HCOOH* → HCOO* + H* on EtCp-precovered Mo(110) (2.3 EtCp/nm²), in-plane cell area 1.75 nm²
functional: rev-vdW-DF2
length of the breaking O-H bond in the transition state: 1.25 Å
imaginary frequency of the transition state (magnitude, rigid slab): 1308 cm⁻¹
total net Bader charge of the adsorbed species in the TS geometry: -1.23 e
zero-point energy correction to the forward activation energy: -0.17 eV